{"formula": "caesium silver antimony chloride double perovskite", "xc": "BLYP", "hole effective mass (harmonic mean over directions) [m_0]": 0.490}
{"formula": "Ga5AlN6", "sg": "P3m1", "case": "-1.5% biaxial strain in the (0001) plane, other dimensions held", "xc": "PBEsol", "hole effective mass (harmonic mean over directions) [m_0]": 0.536, "elastic strain energy [meV atom⁻¹]": 7.796, "mean in-plane stress σ_∥ (positive = tensile) [GPa]": -7.685}
{"formula": "TiSi4C5", "sg": "P3m1", "xc": "PBEsol", "hole effective mass (harmonic mean over directions) [m_0]": 0.748}
{"formula": "Mg3CdZn2O6", "sg": "Cm", "case": "uniaxial strain ∥ [010]: +3%", "xc": "LDA", "remark": "doubtful", "hole effective mass (harmonic mean over directions) [m_0]": 0.862}
{"formula": "Si3Ge3N8", "sg": "Pm", "case": "+1% biaxial (001) strain at constant perpendicular cell length", "xc": "PBE", "hole effective mass (harmonic mean over directions) [m_0]": 1.267, "mean in-plane stress σ_∥ (positive = tensile) [GPa]": 4.634}
{"formula": "ilmenite cadmium metastannate", "sg": "R-3", "case": "uniaxial strain ∥ [0001]: +0.8%", "xc": "PBEsol", "remark": "doubtful", "hole effective mass (harmonic mean over directions) [m_0]": 2.399}
{"formula": "Zr2SnPtS8", "sg": "C2/m", "case": "(100) in-plane biaxial strain of +1.2%", "xc": "GFN1-xTB (tight binding)", "remark": "doubtful: the gap is so narrow that the bands may be inverted", "hole effective mass (harmonic mean over directions) [m_0]": 0.782}
{"formula": "H2Mg2SiO5", "sg": "Imm2", "case": "(001) in-plane biaxial strain of +2%", "xc": "SCAN", "hole effective mass (harmonic mean over directions) [m_0]": 6.223}